Computed values

PBEsol+U predicts that F$_{2}$O$_{4}$V$_{3}$ (Pmn2$_{1}$, No. 31) (remark: without LO-TO splitting) has a maximum zone-center phonon frequency (no LO-TO splitting) of 688 cm-1.